First-principles data

BaCu2Te2 (space group Pnma); HSE; hole Fermi surface complexity factor (HSE06) 1.0; smallest principal hole effective mass (HSE06) 0.25 m_0; HSE06-calculated hole mass m_h along the highest-mass direction 0.84 m_0; minimum vertical separation between the two highest valence bands near the VBM (HSE06) 0.14 eV; assured N_v*K* for holes (HSE06) 1.0; assured m*_DOS,h (HSE06) 0.44 m_0
RuGa2 (space group Fddd); HSE; hole Fermi surface complexity factor (HSE06) 1.1; smallest principal hole effective mass (HSE06) 0.12 m_0; HSE06-calculated hole mass m_h along the highest-mass direction 0.28 m_0; minimum vertical separation between the two highest valence bands near the VBM (HSE06) 1.28 eV; assured N_v*K* for holes (HSE06) 1.1; assured m*_DOS,h (HSE06) 0.20 m_0
Mg3Hg2S5 (space group I-4m2); HSE; hole Fermi surface complexity factor (HSE06) 3.1; smallest principal hole effective mass (HSE06) 0.87 m_0; HSE06-calculated hole mass m_h along the highest-mass direction 45.89 m_0; minimum vertical separation between the two highest valence bands near the VBM (HSE06) 0.01 eV; assured N_v*K* for holes (HSE06) 3.1; assured m*_DOS,h (HSE06) 2.77 m_0
Ag2HgSnTe2Se2 (space group C2); HSE; hole Fermi surface complexity factor (HSE06) 1.1; smallest principal hole effective mass (HSE06) 0.41 m_0; HSE06-calculated hole mass m_h along the highest-mass direction 0.73 m_0; minimum vertical separation between the two highest valence bands near the VBM (HSE06) 0.06 eV; assured N_v*K* for holes (HSE06) 1.1; assured m*_DOS,h (HSE06) 0.55 m_0
stannite CuZn2GaSe4 (space group I-42m); HSE; hole Fermi surface complexity factor (HSE06) 1.0; smallest principal hole effective mass (HSE06) 0.57 m_0; HSE06-calculated hole mass m_h along the highest-mass direction 0.74 m_0; minimum vertical separation between the two highest valence bands near the VBM (HSE06) 0.01 eV; assured N_v*K* for holes (HSE06) 1.0; assured m*_DOS,h (HSE06) 0.69 m_0
ZnBeTe2 (space group P-4m2); HSE; hole Fermi surface complexity factor (HSE06) 0.8; smallest principal hole effective mass (HSE06) 0.39 m_0; HSE06-calculated hole mass m_h along the highest-mass direction 0.53 m_0; minimum vertical separation between the two highest valence bands near the VBM (HSE06) 0.08 eV; assured N_v*K* for holes (HSE06) 0.8; assured m*_DOS,h (HSE06) 0.37 m_0
Cu2CdSnTe2S2 (space group Fmm2); HSE; hole Fermi surface complexity factor (HSE06) 1.1; smallest principal hole effective mass (HSE06) 0.20 m_0; HSE06-calculated hole mass m_h along the highest-mass direction 1.87 m_0; minimum vertical separation between the two highest valence bands near the VBM (HSE06) 0.20 eV; assured N_v*K* for holes (HSE06) 1.1; assured m*_DOS,h (HSE06) 0.47 m_0
stannite CuZn2InS4 (space group I-42m); HSE; hole Fermi surface complexity factor (HSE06) 2.7; smallest principal hole effective mass (HSE06) 0.81 m_0; HSE06-calculated hole mass m_h along the highest-mass direction 0.97 m_0; minimum vertical separation between the two highest valence bands near the VBM (HSE06) 0.00 eV; assured N_v*K* for holes (HSE06) 2.7; assured m*_DOS,h (HSE06) 1.64 m_0
Mg4Te3S (space group Pmm2); HSE; hole Fermi surface complexity factor (HSE06) 3.5; smallest principal hole effective mass (HSE06) 0.29 m_0; HSE06-calculated hole mass m_h along the highest-mass direction 17.32 m_0; minimum vertical separation between the two highest valence bands near the VBM (HSE06) 0.25 eV; assured N_v*K* for holes (HSE06) 3.5; assured m*_DOS,h (HSE06) 1.70 m_0
CdTe; HSE; hole Fermi surface complexity factor (HSE06) 1.9; smallest principal hole effective mass (HSE06) 0.52 m_0; HSE06-calculated hole mass m_h along the highest-mass direction 0.52 m_0; minimum vertical separation between the two highest valence bands near the VBM (HSE06) 0.00 eV; assured N_v*K* for holes (HSE06) 1.9; assured m*_DOS,h (HSE06) 0.79 m_0
Zn4Te3Se (space group P-43m); HSE; hole Fermi surface complexity factor (HSE06) 1.9; smallest principal hole effective mass (HSE06) 0.49 m_0; HSE06-calculated hole mass m_h along the highest-mass direction 0.49 m_0; minimum vertical separation between the two highest valence bands near the VBM (HSE06) 0.00 eV; assured N_v*K* for holes (HSE06) 1.9; assured m*_DOS,h (HSE06) 0.77 m_0
Cu2BeGeTe4 (space group I-4); HSE; hole Fermi surface complexity factor (HSE06) 1.2; smallest principal hole effective mass (HSE06) 0.34 m_0; HSE06-calculated hole mass m_h along the highest-mass direction 0.39 m_0; minimum vertical separation between the two highest valence bands near the VBM (HSE06) 0.03 eV; assured N_v*K* for holes (HSE06) 1.2; assured m*_DOS,h (HSE06) 0.43 m_0
rock-salt BaS (space group Fm-3m); HSE; hole Fermi surface complexity factor (HSE06) 2.6; smallest principal hole effective mass (HSE06) 0.95 m_0; HSE06-calculated hole mass m_h along the highest-mass direction 0.95 m_0; minimum vertical separation between the two highest valence bands near the VBM (HSE06) 0.00 eV; assured N_v*K* for holes (HSE06) 2.5; assured m*_DOS,h (HSE06) 1.73 m_0
AgCuCdSiTe4 (space group I-4); HSE; hole Fermi surface complexity factor (HSE06) 1.3; smallest principal hole effective mass (HSE06) 0.41 m_0; HSE06-calculated hole mass m_h along the highest-mass direction 0.49 m_0; minimum vertical separation between the two highest valence bands near the VBM (HSE06) 0.02 eV; assured N_v*K* for holes (HSE06) 1.3; assured m*_DOS,h (HSE06) 0.56 m_0
SrBe2N2 (space group I4/mcm); HSE; hole Fermi surface complexity factor (HSE06) 4.2; smallest principal hole effective mass (HSE06) 1.68 m_0; HSE06-calculated hole mass m_h along the highest-mass direction 14.29 m_0; minimum vertical separation between the two highest valence bands near the VBM (HSE06) 0.15 eV; assured N_v*K* for holes (HSE06) 3.6; assured m*_DOS,h (HSE06) 4.69 m_0
ZnTe; HSE; hole Fermi surface complexity factor (HSE06) 2.0; smallest principal hole effective mass (HSE06) 0.45 m_0; HSE06-calculated hole mass m_h along the highest-mass direction 0.45 m_0; minimum vertical separation between the two highest valence bands near the VBM (HSE06) 0.00 eV; assured N_v*K* for holes (HSE06) 2.0; assured m*_DOS,h (HSE06) 0.72 m_0
CuGa2AsTe2 (space group I-4m2); HSE; hole Fermi surface complexity factor (HSE06) 0.7; smallest principal hole effective mass (HSE06) 0.31 m_0; HSE06-calculated hole mass m_h along the highest-mass direction 0.48 m_0; minimum vertical separation between the two highest valence bands near the VBM (HSE06) 0.10 eV; assured N_v*K* for holes (HSE06) 0.7; assured m*_DOS,h (HSE06) 0.29 m_0
beta-BaCu2S2; HSE; hole Fermi surface complexity factor (HSE06) 2.6; smallest principal hole effective mass (HSE06) 1.18 m_0; HSE06-calculated hole mass m_h along the highest-mass direction 1.40 m_0; minimum vertical separation between the two highest valence bands near the VBM (HSE06) 0.01 eV; assured N_v*K* for holes (HSE06) 2.3; assured m*_DOS,h (HSE06) 2.09 m_0
luzonite-type In3GaAs4 (space group P-43m); HSE; hole Fermi surface complexity factor (HSE06) 1.8; smallest principal hole effective mass (HSE06) 0.47 m_0; HSE06-calculated hole mass m_h along the highest-mass direction 0.47 m_0; minimum vertical separation between the two highest valence bands near the VBM (HSE06) 0.00 eV; assured N_v*K* for holes (HSE06) 1.8; assured m*_DOS,h (HSE06) 0.69 m_0
AgAl3As2Te2 (space group P-4m2); HSE; hole Fermi surface complexity factor (HSE06) 2.3; smallest principal hole effective mass (HSE06) 0.47 m_0; HSE06-calculated hole mass m_h along the highest-mass direction 3.26 m_0; minimum vertical separation between the two highest valence bands near the VBM (HSE06) 0.13 eV; assured N_v*K* for holes (HSE06) 0.9; assured m*_DOS,h (HSE06) 0.55 m_0
Cd2SeS (space group P3m1); HSE; hole Fermi surface complexity factor (HSE06) 1.1; smallest principal hole effective mass (HSE06) 0.48 m_0; HSE06-calculated hole mass m_h along the highest-mass direction 2.55 m_0; minimum vertical separation between the two highest valence bands near the VBM (HSE06) 0.12 eV; assured N_v*K* for holes (HSE06) 1.1; assured m*_DOS,h (HSE06) 0.67 m_0
chalcopyrite CdSnP2; HSE; hole Fermi surface complexity factor (HSE06) 1.1; smallest principal hole effective mass (HSE06) 0.33 m_0; HSE06-calculated hole mass m_h along the highest-mass direction 0.50 m_0; minimum vertical separation between the two highest valence bands near the VBM (HSE06) 0.07 eV; assured N_v*K* for holes (HSE06) 1.1; assured m*_DOS,h (HSE06) 0.44 m_0
MgSnP2 (space group I-42d); HSE; hole Fermi surface complexity factor (HSE06) 1.1; smallest principal hole effective mass (HSE06) 0.53 m_0; HSE06-calculated hole mass m_h along the highest-mass direction 0.68 m_0; minimum vertical separation between the two highest valence bands near the VBM (HSE06) 0.04 eV; assured N_v*K* for holes (HSE06) 1.1; assured m*_DOS,h (HSE06) 0.68 m_0
MgSiAsP (space group I212121); HSE; hole Fermi surface complexity factor (HSE06) 0.9; smallest principal hole effective mass (HSE06) 0.31 m_0; HSE06-calculated hole mass m_h along the highest-mass direction 0.59 m_0; minimum vertical separation between the two highest valence bands near the VBM (HSE06) 0.18 eV; assured N_v*K* for holes (HSE06) 0.9; assured m*_DOS,h (HSE06) 0.42 m_0
MgHfN2 (space group I41/amd); HSE; hole Fermi surface complexity factor (HSE06) 1.5; smallest principal hole effective mass (HSE06) 0.55 m_0; HSE06-calculated hole mass m_h along the highest-mass direction 0.64 m_0; minimum vertical separation between the two highest valence bands near the VBM (HSE06) 0.01 eV; assured N_v*K* for holes (HSE06) 1.5; assured m*_DOS,h (HSE06) 0.76 m_0
wurtzite-stannite Cu2ZnSiS4; HSE; hole Fermi surface complexity factor (HSE06) 1.3; smallest principal hole effective mass (HSE06) 0.52 m_0; HSE06-calculated hole mass m_h along the highest-mass direction 2.55 m_0; minimum vertical separation between the two highest valence bands near the VBM (HSE06) 0.12 eV; assured N_v*K* for holes (HSE06) 1.3; assured m*_DOS,h (HSE06) 1.26 m_0
Cu2MgSnTe4 (space group I-42m); HSE; hole Fermi surface complexity factor (HSE06) 1.6; smallest principal hole effective mass (HSE06) 0.45 m_0; HSE06-calculated hole mass m_h along the highest-mass direction 0.48 m_0; minimum vertical separation between the two highest valence bands near the VBM (HSE06) 0.01 eV; assured N_v*K* for holes (HSE06) 1.6; assured m*_DOS,h (HSE06) 0.63 m_0
Cu2HgSiTe2Se2 (space group C2); HSE; hole Fermi surface complexity factor (HSE06) 1.3; smallest principal hole effective mass (HSE06) 0.17 m_0; HSE06-calculated hole mass m_h along the highest-mass direction 1.20 m_0; minimum vertical separation between the two highest valence bands near the VBM (HSE06) 0.09 eV; assured N_v*K* for holes (HSE06) 1.3; assured m*_DOS,h (HSE06) 0.38 m_0
Ag2SnTe2Se (space group Cmc21); HSE; hole Fermi surface complexity factor (HSE06) 1.0; smallest principal hole effective mass (HSE06) 0.37 m_0; HSE06-calculated hole mass m_h along the highest-mass direction 3.76 m_0; minimum vertical separation between the two highest valence bands near the VBM (HSE06) 0.10 eV; assured N_v*K* for holes (HSE06) 1.0; assured m*_DOS,h (HSE06) 0.67 m_0